DFT results

1. LiF surface with (100) orientation, ligand transfer F* + SiF3Cl → Cl* + SiF4, which hands Cl to a top Li atom (originally bonded to 5 F), 1.18 nm² surface cell: ωB97M-V//r2SCAN+rVV10 (remark: not checked against measurements) adsorption energy before reaction (negative if bound) -0.33 eV, reaction energy (from the separated reactants to the separated products) -0.29 eV, reaction energy (from the separated reactants to the adsorbed products, before desorption) -0.55 eV, desorption energy of the gaseous product 0.26 eV
2. Ge(100)-(2×1), with one H on each dimer atom, etch step (*Ge)2(*GeH)GeH + Br(g) → (*Ge)2(*GeH)Ge• + HBr(g) (Br• taking H), 1.28 nm² cell: HSE06-D3(BJ)//r2SCAN+rVV10 (remark: not checked against measurements; a state is metallic, and so sensitive to the k-mesh; its electronic state is in doubt; the gas has taken charge in one state, which semilocal DFT tends to put too low; without the halogen atom's spin-orbit coupling) adsorption energy before reaction (negative if bound) -1.17 eV
3. (011̄2) surface of α-AlF₃ at its hexacoordinate site, ligand transfer F* + HI → I* + HF, which hands I to a top Al atom (originally bonded to 6 F), 1.92 nm² surface cell: ωB97M-V//r2SCAN+rVV10 (remark: not checked against measurements) adsorption energy before reaction (negative if bound) -0.80 eV, reaction energy (from the separated reactants to the separated products) 0.45 eV, reaction energy (from the separated reactants to the adsorbed products, before desorption) -1.02 eV, desorption energy of the gaseous product 1.47 eV
4. (1̄11) surface of monoclinic HfO₂, hydroxylated with 2.3 terminal and 2.3 bridging OH plus 2.3 H₂O per nm², reaction O-H* + MoO2Cl2 → O-MoO2Cl* + HCl (first ligand exchange), 1.31 nm² supercell: r2SCAN+rVV10 (remark: not checked against measurements; includes a rearrangement of the surface; other bonds change too) adsorption energy before reaction (negative if bound) -2.32 eV
5. hydroxylated α-cristobalite SiO₂(101) (single silanols, 4.9 OH/nm²), reaction O-SiH(NMe2)2* + glycol → O-SiH(NMe2)(OCH2CH2OH)* + HNMe2 (co-reactant's ligand exchange; following O-H* + SiH(NMe2)3 → O-SiH(NMe2)2* + HNMe2; the grafted Si is bonded to one O of the surface), 1.63 nm² supercell: HSE06-D3(BJ)//r2SCAN+rVV10 (remark: not checked against measurements) adsorption energy before reaction (negative if bound) -1.02 eV, reaction energy (from the separated reactants to the separated products) -0.53 eV, reaction energy (from the separated reactants to the separated products, at the best site found) -0.91 eV, reaction energy (from the separated reactants to the adsorbed products, before desorption) -1.33 eV, desorption energy of the gaseous product 0.80 eV
6. clean silicon (001) surface with the 2×1 reconstruction, reaction Ge2H6(g) → Ge2H5* + H* (dissociative adsorption) at facing atoms of two dimer rows (bare Si and bare Si), 2.36 nm² supercell: HSE06-D3(BJ)//r2SCAN+rVV10 (remark: not checked against measurements) adsorption energy before reaction (negative if bound) -0.91 eV
7. OH-terminated α-Al₂O₃(0001) with a bridging-OH coverage of 15.3 per nm², reaction O-H* + Ir(acac)3 → O-Ir(acac)2* + Hacac (first ligand exchange), 1.37 nm² surface cell: r2SCAN+rVV10 (remark: not checked against measurements; a bond of the adsorbed molecule has already changed; a structure isn't fully relaxed) adsorption energy before reaction (negative if bound) -0.99 eV
8. β-Si₃N₄(0001) terminated with 6.0 NH₂ and 6.0 NH groups per nm², reaction N-H* + GeH4 → N-GeH3* + H2 (first ligand exchange), 1.50 nm² supercell: rev-vdW-DF2//r2SCAN+rVV10 (remark: not checked against measurements) adsorption energy before reaction (negative if bound) -0.19 eV, reaction energy (from the separated reactants to the separated products) -0.02 eV, reaction energy (from the separated reactants to the adsorbed products, before desorption) -0.08 eV, desorption energy of the gaseous product 0.06 eV
9. (101̄0) face of AlN with one F adsorbed on each topmost Al site and one H on each topmost N site, etch step *Al + *NH2 + HF(g) → *Al-F + NH3(g) (HF turning NH2 into NH3; once the site has reacted with 1 HF), 0.93 nm² surface cell: r2SCAN+rVV10 (remark: not checked against measurements) adsorption energy before reaction (negative if bound) -0.59 eV, reaction energy (from the separated reactants to the separated products) -0.96 eV, reaction energy (from the separated reactants to the adsorbed products, before desorption) -2.21 eV, desorption energy of the gaseous product 1.25 eV
10. Al(111) surface, no adsorbates or surface termination groups, reaction ZnEt2 → ZnEt* + Et* (dissociative adsorption), 1.10 nm² surface cell: rev-vdW-DF2//r2SCAN+rVV10 (remark: not checked against measurements) adsorption energy before reaction (negative if bound) -0.61 eV, reaction energy (from the separated reactants to the product) -1.08 eV
11. β-ZrF₄(100) with one added ZrF₄ unit, ligand transfer F* + HBr → Br* + HF, which hands Br to the added Zr atom (originally bonded to 6 F), 1.54 nm² surface cell: rev-vdW-DF2//r2SCAN+rVV10 (remark: not checked against measurements) adsorption energy before reaction (negative if bound) -0.41 eV, reaction energy (from the separated reactants to the separated products) 0.31 eV, reaction energy (from the separated reactants to the adsorbed products, before desorption) -0.16 eV, desorption energy of the gaseous product 0.47 eV
12. anatase TiO₂(101), bare, reaction MeOH → OMe* + H* (dissociative adsorption), 1.16 nm² supercell: r2SCAN+rVV10 (remark: not checked against measurements) adsorption energy before reaction (negative if bound) -1.18 eV, reaction energy (from the separated reactants to the product) -0.93 eV